Computed values

Na2CoF2Cl2 (#12), spiral order, spins rotating in 90° steps / HSE06 / magnetization M: 0.00 μB/atom
KCdCrBr6 (#149), biaxial ε_∥ = -1%, (0001) plane / PBEsol / magnetization M: 0.33 μB/atom
Fe5IrSi2 (P-4m2) / SOGGA11 / magnetization M: 1.19 μB/atom
Sr3RuFe2O9 (P-3m1), +1% biaxial strain in the (11-20) plane / r²SCAN / magnetization M: 0.77 μB/atom